First-principles data

When an O atom (bonded to 3 In and 1 Ga; 2.55 Å from the defect) at interstitial H (charge -1; as a hydroxyl; nearest metals Zn at 2.3 Å, In at 2.5 Å, In at 2.6 Å, In at 2.7 Å and In at 2.9 Å) in amorphous InGaZnO4 generated with a cooling rate of 270 K/ps is calculated with HSE06 on r²SCAN geometries (remark: such values missed their lab check; a learned potential made the glass; metals trap two of the electrons, and in HSE06 such forms are almost never as stable as charge +1), the C_Q(¹⁷O) is 3.90 MHz.
When an O atom (bonded to 2 In and 1 Ga; to 3 In and 1 Ga without the defect; 3.33 Å from the defect) at interstitial H (charge +1; as a hydroxyl; nearest metals Zn at 2.2 Å, Zn at 2.3 Å, In at 2.7 Å, In at 2.7 Å and In at 2.8 Å) in amorphous oxide with a metal composition of In:Ga:Zn = 4:1:1 is calculated with HSE06 on r²SCAN geometries (remark: such values missed their lab check; a learned potential made the glass; includes a lasting rearrangement of the glass), the C_Q(¹⁷O) is -3.73 MHz.
When an O atom (bonded to 1 Ga and 3 Zn; to 1 Ga and 2 Zn without the defect; 3.49 Å from the defect) at interstitial H (charge +1; as a hydroxyl; nearest metals Zn at 2.4 Å, Ga at 2.4 Å, Ga at 2.5 Å, Ga at 2.5 Å and Zn at 2.6 Å) in amorphous In-Ga-Zn oxide (In:Ga:Zn = 1:3:6) is calculated with LAK on r²SCAN geometries (remark: such values missed their lab check; a learned potential made the glass; includes a lasting rearrangement of the glass; the sign means little, as η is near 1), the C_Q(¹⁷O) is -3.33 MHz.
We ran LAK on r²SCAN geometries on an O atom (bonded to 2 In and 1 Ga; 2.96 Å from the defect) at an O vacancy holding one H (charge +1; as H on metal; the missing O was bonded to 2 In and 1 Ga; nearest metals Ga at 2.0 Å, In at 2.4 Å, In at 2.7 Å, In at 3.1 Å and In at 3.3 Å) in amorphous oxide with a metal composition of In:Ga:Zn = 10:1:1 (remark: such values missed their lab check; a learned potential made the glass) and found that its C_Q(¹⁷O) is 4.50 MHz.
When an O atom (of a hydroxyl; neighbours In at 2.17 Å (which has 6 O), In at 2.24 Å (6 O), In at 2.34 Å (6 O); H at 0.973 Å; 0.97 Å from the defect) at an O vacancy holding two H (charge +2; as one H on metal and a hydroxyl; the missing O was bonded to 3 In and 1 Zn; nearest metals In at 2.0 Å, In at 2.5 Å, In at 2.6 Å, Zn at 2.6 Å and In at 3.6 Å) in amorphous oxide with a metal composition of In:Ga:Zn = 5:1:3 is calculated with LAK on r²SCAN geometries (remark: such values missed their lab check; a learned potential made the glass), the C_Q(¹⁷O) is -6.24 MHz and the quadrupolar asymmetry is 0.29.
When an O atom (bonded to 3 In and 1 Zn at 1.99 to 2.26 Å) in amorphous oxide with a metal composition of In:Ga:Zn = 4:2:3 (quenched sample no. 2, free of defects) is calculated with LAK on r²SCAN geometries (remark: such values missed their lab check; a learned potential made the glass), the C_Q(¹⁷O) is 2.16 MHz.
We ran HSE06 on r²SCAN geometries on an O atom (bonded to 3 In and 1 Zn; 3.89 Å from the defect) at interstitial H (charge -1; as a hydroxyl; nearest metals Zn at 2.3 Å, Zn at 2.4 Å, In at 2.5 Å, Zn at 2.8 Å and Zn at 3.1 Å) in amorphous In-Ga-Zn oxide (In:Ga:Zn = 1:1:2) (remark: such values missed their lab check; a learned potential made the glass; metals trap two of the electrons, and in HSE06 such forms are almost never as stable as charge +1) and found that its C_Q(¹⁷O) is -3.06 MHz.
We ran HSE06 on r²SCAN geometries on an O atom (bonded to 2 In, 1 Ga and 1 Zn; to 1 In, 1 Ga and 1 Zn without the defect; 3.13 Å from the defect) at an O vacancy (charge +2; the missing O was bonded to 4 In; nearest metals In at 2.0 Å, In at 2.3 Å, In at 2.4 Å, In at 2.4 Å and Ga at 3.3 Å) in amorphous oxide with a metal composition of In:Ga:Zn = 3:1:2 (remark: such values missed their lab check; a learned potential made the glass; includes a lasting rearrangement of the glass; the sign means little, as η is near 1) and found that its C_Q(¹⁷O) is 2.49 MHz.
When an O atom (bonded to 2 In and 2 Zn at 1.98 to 2.38 Å) in amorphous oxide with a metal composition of In:Ga:Zn = 5:1:6 (quenched sample no. 1, free of defects) is calculated with r2SCAN meta-GGA (remark: such values missed their lab check; a learned potential made the glass; the sign means little, as η is near 1), the C_Q(¹⁷O) is 4.42 MHz and the quadrupolar asymmetry is 0.96.
When an O atom (bonded to 2 In and 1 Ga; 2.92 Å from the defect) at an O vacancy (charge 0; the missing O was bonded to 2 In and 1 Ga; nearest metals In at 1.7 Å, In at 1.7 Å, Ga at 2.6 Å, Ga at 3.1 Å and Ga at 3.3 Å) in indium gallium oxide (amorphous, 2 In per 1 Ga) is calculated with HSE06 on r²SCAN geometries (remark: such values missed their lab check; a learned potential made the glass; it may ionize in a larger cell), the C_Q(¹⁷O) is 5.48 MHz.
When an O atom (bonded to 1 In, 1 Ga and 1 Zn; 3.01 Å from the defect) at an O vacancy (charge 0; the missing O was bonded to 1 In, 1 Ga and 1 Zn; nearest metals Ga at 1.5 Å, Zn at 1.6 Å, In at 2.2 Å, Zn at 3.3 Å and Zn at 3.4 Å) in amorphous oxide with a metal composition of In:Ga:Zn = 2:1:2 is calculated with LAK on r²SCAN geometries (remark: such values missed their lab check; a learned potential made the glass), the C_Q(¹⁷O) is 4.38 MHz.
We ran LAK on r²SCAN geometries on an O atom (bonded to 2 Ga and 2 Zn at 1.84 to 2.10 Å) in amorphous oxide with a metal composition of In:Ga:Zn = 1:1:4 (quenched sample no. 3, free of defects) (remark: such values missed their lab check; a learned potential made the glass) and found that its C_Q(¹⁷O) is 2.08 MHz.
When an O atom (bonded to 3 Ga at 1.83 to 1.95 Å) in amorphous oxide with a metal composition of In:Ga:Zn = 1:2:1 (quenched sample no. 2, free of defects) is calculated with r2SCAN meta-GGA (remark: such values missed their lab check; a learned potential made the glass), the C_Q(¹⁷O) is 4.99 MHz and the quadrupolar asymmetry is 0.29.
We ran r2SCAN meta-GGA on an O atom (bonded to 3 In at 2.05 to 2.18 Å) in indium gallium oxide (amorphous, 3 In per 1 Ga) (quenched sample no. 1, free of defects) (remark: such values missed their lab check; a learned potential made the glass) and found that its C_Q(¹⁷O) is 5.97 MHz and its quadrupolar asymmetry is 0.40.
When an O atom (bonded to 2 In and 1 Ga; 2.65 Å from the defect) at an O vacancy holding two H (charge 0; as two H on metals; the missing O was bonded to 3 In and 1 Zn; nearest metals In at 2.0 Å, In at 2.2 Å, In at 2.3 Å, Zn at 3.1 Å and Ga at 3.6 Å) in amorphous oxide with a metal composition of In:Ga:Zn = 2:1:1 is calculated with LAK on r²SCAN geometries (remark: such values missed their lab check; a learned potential made the glass), the C_Q(¹⁷O) is 4.62 MHz.
We ran LAK on r²SCAN geometries on an O atom (bonded to 1 In, 1 Ga and 1 Zn at 1.83 to 2.20 Å) in amorphous In-Ga-Zn oxide (In:Ga:Zn = 1:3:2) (defect-free, quenched sample 4) (remark: such values missed their lab check; a learned potential made the glass) and found that its C_Q(¹⁷O) is 3.74 MHz.
We ran LAK on r²SCAN geometries on an O atom (bonded to 3 Ga at 1.86 to 1.93 Å) (the 3rd highest in coupling of 3 such) in gallium zinc oxide (amorphous, 5 Ga per 1 Zn) (quenched sample no. 1, free of defects) (remark: such values missed their lab check; a learned potential made the glass) and found that its C_Q(¹⁷O) is 4.49 MHz.
We ran r2SCAN meta-GGA on an O atom (bonded to 3 Ga; 3.85 Å from the defect) (the higher in coupling of 2 such) at interstitial H (charge +1; as a hydroxyl; nearest metals Ga at 2.4 Å, Ga at 2.6 Å, In at 2.7 Å, Ga at 2.9 Å and Ga at 3.6 Å) in indium gallium oxide (amorphous, 1 In per 5 Ga) (remark: such values missed their lab check; a learned potential made the glass) and found that its C_Q(¹⁷O) is 6.21 MHz and its quadrupolar asymmetry is 0.14.
We ran HSE06 on r²SCAN geometries on an O atom (bonded to 1 In and 3 Zn; 3.94 Å from the defect) at interstitial H (charge -1; as a hydroxyl; nearest metals Zn at 2.5 Å, Zn at 2.5 Å, Zn at 2.6 Å, Zn at 2.6 Å and In at 2.7 Å) in indium zinc oxide (amorphous, 1 In per 2 Zn) (remark: such values missed their lab check; a learned potential made the glass; it may ionize in a larger cell; metals trap two of the electrons, and in HSE06 such forms are almost never as stable as charge +1; the sign means little, as η is near 1) and found that its C_Q(¹⁷O) is -2.44 MHz.
We ran LAK on r²SCAN geometries on an O atom (bonded to 2 In and 2 Zn; 3.33 Å from the defect) at an O vacancy holding one H (charge +1; as H on metal; the missing O was bonded to 3 In and 1 Zn; nearest metals Zn at 2.0 Å, In at 2.2 Å, In at 2.2 Å, In at 2.7 Å and Zn at 3.3 Å) in indium zinc oxide (amorphous, 1 In per 1 Zn) (remark: such values missed their lab check; a learned potential made the glass) and found that its C_Q(¹⁷O) is -1.61 MHz.
When an O atom (bonded to 1 In and 2 Ga; 3.96 Å from the defect) at interstitial H (charge -1; as a hydroxyl; nearest metals Ga at 2.3 Å, Ga at 2.6 Å, Ga at 2.7 Å, In at 2.8 Å and Ga at 3.1 Å) in amorphous In-Ga oxide (In:Ga = 1:2) is calculated with LAK on r²SCAN geometries (remark: such values missed their lab check; a learned potential made the glass; metals trap two of the electrons, and in HSE06 such forms are almost never as stable as charge +1; includes a lasting rearrangement of the glass), the C_Q(¹⁷O) is 4.86 MHz.
When an O atom (bonded to 1 In and 3 Zn at 1.96 to 2.17 Å) in amorphous oxide with a metal composition of In:Ga:Zn = 2:1:3 (quenched sample no. 2, free of defects) is calculated with r²SCAN with semicore states (remark: such values missed their lab check; a learned potential made the glass), the C_Q(¹⁷O) is -1.55 MHz.